Simulation summary

Sr-Ca-Al compound SrCa₂Al [P4/mmm], (110) face, 8.0 Å film / r2SCAN meta-GGA / WF 2.85 eV
titanium indium nitride (Ti₆In₂N), (111) thin film, about 10 Å thick (on the ordered crystal's own axes), with Al for the outermost In / r2SCAN meta-GGA (remark: doubtful) / WF 4.13 eV